First-principles data

Crystal	Space group	Functional	Theoretical smallest direct gap [eV]	lab value
Al2BP3	Imm2	rMS-RPBEl	1.482	-
Y2S3	P-3m1, No. 164	HSE06	3.037	Y2S3 (monoclinic, P21/m): band gap = 2.58 eV